* TiN(100) with each replaced N exchanged for 2 O, 1.4 per nm², starting from the bare surface, recoil ejection of TiO2 from the surface, TiO2 kicked as a unit along the outward surface normal, shared ligands included, bound by 4 Ti-N and 4 O-Ti bonds, Ti 1.65 Å below the topmost atom, 0.71 nm² supercell, T = 0 K: r²SCAN molecular dynamics (remark: not checked against measurements; a weaker kick sends it skimming sideways, and might free it in the end; the threshold for a recoil of one of its atoms alone could be quite different) energy threshold for recoil-induced ejection (E_thr) 12.5 eV, threshold recoil energy as a multiple of the removal energy without relaxation 1.06
* (-111) surface of monoclinic HfO2, originally clean, then Cl-substituted (O replaced by 2 Cl, 0.8 per nm²), recoil ejection of Hf from the surface, outward normal kick, Hf site with 5 Hf-O and 2 Hf-Cl bonds to the surface, 1.77 Å down from the uppermost atom, 1.31 nm² surface cell at 0 K: r²SCAN molecular dynamics (remark: not checked against measurements; may be off, as the trajectory didn't conserve energy well; it passes close to another atom) Eth (Hf ejected as HfCl2O) 24.9 eV